## GaCrBr2F (space group P4/mmm, no. 123), FM ordering
TASK results
N(E) within ~0.4 eV of EF: 0.141 states/eV per atom
spin polarization near EF: 99.96 %
largest on-site spin moment: 3.888 μ_B

## Al3NiPt2Zr2Hf (space group Amm2, no. 38)
HSE06 results
N(E) within ~0.4 eV of EF: 0.259 states/eV per atom

## InCuPdZr (space group P42/mmc, no. 131)
r²SCAN results
N(E) within ~0.4 eV of EF: 0.402 states/eV per atom

## WTi2Si3C6 (space group P3m1, no. 156)
TASK results
N(E) within ~0.4 eV of EF: 0.179 states/eV per atom

## V2KBr6 (space group P-31m, no. 162), non-spin-polarized
r²SCAN results
N(E) within ~0.4 eV of EF: 1.260 states/eV per atom
energy relative to the solution obtained from ferromagnetic initial spins: 1743 meV per V atom

## Nb7Ta4 (space group P-1, no. 2), (001) biaxial strain, ε = -1.5%
r²SCAN results
N(E) within ~0.4 eV of EF: 1.343 states/eV per atom
ΔE vs. the undeformed cell: 4.926 meV atom⁻¹
average in-plane stress (tensile positive): -2.874 GPa

## HfTiPt3Ni3 (space group Fmmm), at 1.5 GPa
r²SCAN results
N(E) within ~0.4 eV of EF: 0.453 states/eV per atom

## Sc8C4S2TeSe (space group Imm2, no. 44)
r²SCAN results
N(E) within ~0.4 eV of EF: 0.130 states/eV per atom